## amorphous In-Ga-Zn oxide (In:Ga:Zn = 2:1:2), O atom (bonded to 1 In, 2 Ga and 1 Zn; to 2 Ga and 1 Zn without the defect; 3.94 Å from the defect) at interstitial H (charge -1; as a hydroxyl; nearest metals Zn at 2.3 Å, In at 2.5 Å, Zn at 2.5 Å, In at 2.6 Å and Ga at 2.7 Å)
r2SCAN results
remark: not checked against measurements; a learned potential made the glass; it may ionize in a larger cell; metals trap two of the electrons, and in HSE06 such forms are almost never as stable as charge +1; includes a lasting rearrangement of the glass; without the cell's charged background, about 0.2 eV higher per unit of positive charge; with the core hole its sign may differ
O 1s binding energy shift in the initial-state approximation, relative to the O mean in the pristine film: 0.21 eV
O 1s binding energy shift in the initial-state approximation, relative to the same atom without the defect: 0.10 eV

## Br replacing one Si atom at a depth of 0.6 Å in Ni-terminated δ-Ni2Si(100), axes b < a < c, Br relaxes off the site
BEEF-vdW on rescaled rev-vdW-DF2 geometries results
remark: the same calculation in rev-vdW-DF2 missed its lab check on pure metals; the clean slab may be magnetic
ΔE for host + HBr(g) → host with Br replacing one Si + ½ H2(g) + Si(s): 0.29 eV

## an extra O atom in amorphous W2C, in one cell, at the highest saddle of the easiest endless path, with nearby atoms W 1.95, W 1.99, W 2.07, W 2.38, W 2.47 Å away
r2SCAN results
remark: a learned potential made the glass
O Bader charge: -1.22 e
approximate partial molar volume of oxygen (per atom): 9.1 Å^3
largest displacement of any host atom (here W): 0.67 Å

## Si(OH)3-N(SiH3)2 + HCl reaction in water (Si–N bond breaking, silicon nitride cluster model), 3 further explicit waters, etchant at 1 mol/L, its parts already together, direct path with no adduct
ωB97M-V/SMD//B3LYP-D4 results
remark: this method missed its lab check; ωB97M-V's Si-N barriers are far below those from measured etch rates
gas-phase electronic energy component of the Gibbs free energy of activation at 25 °C: -63.7 kJ mol⁻¹
continuum solvation contribution to ΔG‡ at 25 °C: 62.6 kJ mol⁻¹
contribution of the zero-point energy change to the free energy of activation at 25 °C: 7.3 kJ mol⁻¹
ΔH‡_thermal (25 °C, excl. ZPE): 3.7 kJ mol⁻¹
ΔG‡ − ΔH‡ at 25 °C (entropic term, −TΔS‡): 45.2 kJ mol⁻¹

## amorphous Ga-Zn-O with Ga:Zn = 1:5, Zn atom (with a share of the trapped electrons; neighbours O at 1.94, 1.95 and 1.99 Å; nearest metal Zn at 2.58 Å; 2.07 Å from the defect) at an O vacancy (charge 0; the missing O was bonded to 4 Zn; nearest metals Zn at 1.5 Å, Zn at 1.7 Å, Zn at 2.0 Å, Zn at 2.1 Å and Zn at 2.8 Å)
r2SCAN results
remark: a learned potential made the glass
excess s-electron population in the atomic sphere over that of the same atom in the absence of the defect: 0.05

## wurtzite AlN, Al vacancy next to Y replacing Al, in its lowest form at each charge
r2SCAN results
remark: its two charges lie on unlike sites or axes; not checked against measurements
transition level ε(2-/-) measured from the VBM: 1.82 eV
pressure dependence of the (-1/-2) level above EV, d(ET − EV)/dP: -5 meV/GPa
d(EC − ET)/dp, -1/-2 level: 47 meV/GPa

## wurtzite GaN alloyed with Lu at 16.7% of the cation sites, (0001) film at -2% biaxial strain, one quasi-random Ga40Lu8N48 cell
r²SCAN+rVV10 results
remark: not checked against measurements
open-circuit longitudinal sound velocity along the c axis: 6.94 km/s

## diamond cubic Si (space group Fd-3m), interstitial As, charge 0, spin 1/2, about Cs symmetry, nucleus: Si with 4 Si at 2.36 to 2.39 Å, 3.04 Å from the atom with the most spin, mean of 2 alike
HSE06 results
spin density integrated over the atom's Voronoi cell: 0.020 electrons
local s-channel spin population (PAW-sphere projection): 0.007 electrons
net p-electron spin within the atom's projector augmented-wave sphere: 0.004 electrons
d contribution to the site's PAW-sphere spin magnetisation: 0.001 electrons

## Ni3Si (space group #221), random distribution of nickel vacancies, 5.8 per 100 lattice sites, or 8% of the Ni sites
PBEsol results
electronic density of states at the Fermi energy, N(EF): 0.46 states/(eV atom)

## H loss from CHCHCHC* to give CCHCHC* and H* on Si-terminated C49-TiSi2(021) (a axis shortest, b axis longest)
rev-vdW-DF2 results
remark: this method missed its lab check
transition-state energy relative to the adsorbed reactant: 0.71 eV

## porous organosilica glass (SiCOH) with Me/Si = 2/3 (simulation cell: Si27C18O45H54), reaction Si-CH3 + NH3 → Si-NH2 + CH4 of one molecule with one Si-CH3 bond, at one 1.84 Å bond picked for a low transition state and for a low product, with the attacked Si bonded to 3 O and 1 C, and the leaving C to 3 H and 1 Si at angles of 111°, 111° and 111° to the bond
rev-vdW-DF2 on r²SCAN+rVV10 geometries results
remark: not checked against measurements; the glass is a bond-switching model
reactant complex energy with respect to the isolated molecule and the empty glass: -0.36 eV

## β-Si3N4(0001) with 6.0 NH2 and 6.0 NH per nm², reaction N-SiH2I* + NH2 → N-SiH2(NH2)* + I (ligand's substitution by a radical; following N-H* + SiH2I2 → N-SiH2I* + HI; the grafted Si is bonded to one NH of the surface), 1.50 nm² cell
HSE06-D3(BJ)//r²SCAN+rVV10 results
remark: not checked against measurements; its electronic state is in doubt; no saddle was found
overall barrier Eb (biggest climb from any state to a downstream state, up to and including desorption): 0.48 eV

## O-covered Ir(111) (0.25 ML, fcc sites, 2×2), Cl atom (bonded to Si, and to Ir of the surface) of intact adsorbed SiCl4, coverage 0.98 per nm²
PBEsol ΔSCF on r²SCAN+rVV10 geometries results
remark: not checked against measurements; at best metastable, as a reacted form is lower
Cl 2p3/2 CLS vs. Si-bonded Cl in gas-phase SiCl4 (WF of the adsorbate-free surface added): -1.24 eV

## aqueous equilibrium [Au(H2O)2]⁺ + C2O4²⁻ ⇌ [Au(C2O4)(H2O)]⁻ + H2O, ligand, in any protonation state: oxalate
PBE0-D3(BJ)/SMD//B3LYP-D4 with no outer waters results
remark: the same calculation in ωB97M-V/SMD missed its lab check; the method's mean absolute error on like measurements is 8.8 log units
base-10 logarithm of the binding constant K at 25 °C: 10.8

## isolated K adatom on an unsupported GaS monolayer
r²SCAN+rVV10 results
remark: a carrier spreads over the cell; not checked against measurements
binding energy of the free neutral atom to the sheet (positive if bound): 1.36 eV

## amorphous SiO2 with 4.1 OH per nm², reaction O-[C4H12NSi]* + MoO2Br2 → O-MoOBr2(O[C4H12NSi])* at a full inhibitor layer of bis(dimethylamino)dimethylsilane (bound by SiMe2(NMe2)2 + H* → SiC4H12N* + C2H7N; 2.1 per nm²), less one molecule per cell,, 1.45 nm² cell
r²SCAN+rVV10 results
remark: not checked against measurements; an unconfirmed saddle; one patch of a glass that a learned potential made; the reference layer relaxed to a lower form; the slab has a lower form
TS energy relative to separated reactants: 0.87 eV
reaction barrier from the adsorbed state: 1.65 eV

## amorphous HfO2 with 6.7×10¹⁴ OH/cm², HfI4 adsorbed on a full inhibitor layer of ethanol (bound by EtOH + OH* → C2H5O* + H2O; 5.9 per nm²), less one molecule per cell,, 1.19 nm² cell
transition-state theory on r²SCAN+rVV10 results
remark: not checked against measurements; one patch of a glass that a learned potential made; with estimated vibrations
Arrhenius desorption activation energy of the intact molecule at 250 °C: 0.65 eV
log10 of the frequency factor for molecular desorption in s⁻¹ at 250 °C: 17.8
log10 of the rate coefficient for molecular desorption in s⁻¹ at 150 °C: 10.0
log10 of the rate coefficient for molecular desorption in s⁻¹ at 250 °C: 11.5
log10 of the rate coefficient for molecular desorption in s⁻¹ at 350 °C: 12.5

## I adatom on Al/Ni-terminated NiAl(110)
r²SCAN+rVV10//rev-vdW-DF2 results
remark: the same calculation in rev-vdW-DF2 missed its lab check
adsorption energy ΔE_ads (exothermic negative): -2.90 eV
formation energy with HI(g) and H2(g) as reference states: -1.81 eV

## polar o-phase (Pca21) ZrO2 (001) film with 4 layers of metal ions and vacuum on both sides, polar axis c, in-plane lattice relaxed, with areas as cut, bare, faces named by its polarization as cut
r²SCAN+rVV10 results
remark: not checked against measurements; the film left that phase as it relaxed, and what it became depends on the search
⟨dM–O⟩ for μ_2-O at the positive polar surface: 1.98 Å
average Bader charge of 2-fold coordinated O on the positive polar surface: -1.24 e
⟨dM–O⟩ for μ_4-O at the positive polar surface: 2.23 Å
average Bader charge of 4-fold coordinated O on the positive polar surface: -1.38 e

## gaseous Ag(OH)⁺, doublet, cation of: hydroxosilver
ωB97X-D3(BJ) results
ω_1 (harmonic, 3 modes in ascending order): 236 cm-1
ω_2 (harmonic, 3 modes in ascending order): 467 cm-1
ω_3 (harmonic, 3 modes in ascending order): 3676 cm-1

## the gas-phase dissociation GeMeF → GeMe + F
PBE0-D3(BJ)//ωB97X-D3(BJ) results
remark: not checked against measurements
energy required to break the bond at T = 0 K: 5.31 eV

## H-passivated Ge(100)-2×1 with each dimer atom bonded to one H, reaction Ge-H* + SiMe3(NMe2) → Ge-NMe2* + SiHMe3 (SiMe3(NMe2) = (dimethylamino)trimethylsilane), 1.28 nm² cell, gas at 10 Pa
transition-state theory on ωB97M-V//r²SCAN+rVV10 results
remark: r2SCAN+rVV10 missed its lab check on sticking probabilities; with estimated vibrations
lg(k/s⁻¹) for the reaction starting from the adsorbed state, 250 °C: -6.2

## gas-phase ion-pair formation e⁻ + RhCp(PF3) → RhCp⁺ + PF3⁻ + e⁻
PBE0-D3(BJ)//ωB97X-D3(BJ) results
remark: not checked against measurements; a ground state's spin is unsure
thermochemical reaction threshold ΔE(0 K): 8.67 eV

## •Ge≡O3 defect near the GeO2/Ge(001) interface, 3.7 Å into the amorphous GeO2 from interface 2, total charge +1, reaction: Ge-H + H on an anion → bare Ge + H2
HISS + transition-state theory with a kT/h prefactor results
remark: one path at one site in one model; not checked against measurements
log10 of the ZPE-corrected forward rate constant in s⁻¹ at 125 °C: -4.9
log10 of the ZPE-corrected forward rate constant in s⁻¹ at 400 °C: 2.6

## gas-phase ion-pair formation e⁻ + GeH2Et → GeH2⁻ + C2H5⁺ + e⁻
B2GP-PLYP-D3(BJ)//ωB97X-D3(BJ) results
remark: not checked against measurements
thermochemical reaction threshold ΔE(0 K): 9.09 eV

## gas-phase ligand exchange TiCpCl3 + BH3 → TiHCpCl2 + BH2Cl
ωB97X-D3(BJ) results
d(Ti-Cl) for the reacting bond of reactant 1: 2.21 Å
MBO(Ti–Cl) for the reacting bond in the first reactant: 1.14
Hirshfeld stockholder charge of the first reactant's titanium atom: 0.35 e
B–H bond length (reacting bond, second reactant): 1.20 Å
Mayer's bond order for the reacting boron-hydrogen bond in the second-listed reactant: 0.98
Hirshfeld atomic charge q(B) in the second reactant: 0.18 e

## amorphous indium gallium oxide (1:2 In:Ga) with one O replaced by N, at an O site originally bonded to Ga at 1.86 Å, Ga at 1.87 Å, Ga at 2.06 Å
HSE06 (relaxed in HSE06) results
remark: a learned potential made the glass; not checked against measurements, and a related check on crystals missed; the RPA puts such levels lower in energy; one site in one model
transition level ε(-/+) measured down from the CBM: 1.13 eV

## lone W adatom on an Ti-doped W(110) surface (1/4 of top-layer sites substituted)
transition-state theory on r²SCAN+rVV10 results
remark: not checked against measurements; the added element's arrangement is assumed
single-path hopping rate in the most favorable direction at 25 °C: 1.1e-15 s⁻¹
single-path hopping rate in the most favorable direction at 100 °C: 3.6e-10 s⁻¹
single-path hopping rate in the most favorable direction at 250 °C: 0.00065 s⁻¹
single-path hopping rate in the most favorable direction at 400 °C: 1.9 s⁻¹

## bixbyite In2O3, Li replacing In, on the In site with 6 O neighbours at a mean 2.19 Å, net spin 1 μB at charge -1 and 0 μB at charge -2
HSE06 results
remark: one charge is never the lowest (negative U)
configuration coordinate displacement ΔQ for the -1/-2 transition: 3.08 amu^½ Å
maximum atomic displacement between charge states -1 and -2: 0.18 Å

## hydroxylated α-Al2O3(0001), with 15.3 bridging OH per nm², band of the O-H stretch of hydrogen-bonded OH bonded to two Al (7 modes per cell), 1.4 nm² cell
PBEsol results
remark: not checked against measurements; rough, from few k-points
integrated IR absorption intensity per cell, summed over both in-plane polarisations: 4900 km/mol

## gas-phase ion-pair formation e⁻ + Zn(allyl)2 → Zn(allyl)⁺ + allyl⁻ + e⁻
B2GP-PLYP-D3(BJ)//ωB97X-D3(BJ) results
remark: not checked against measurements
thermochemical reaction threshold ΔE(0 K): 8.76 eV

## reaction GeCl3(NC4H8)⁺(g) → GeCl2(NC4H8)⁺(g) + Cl(g), ligand: pyrrolidino
ωB97M-V//ωB97X-D3(BJ) results
remark: not checked against measurements
E_diss at 0 K: 2.85 eV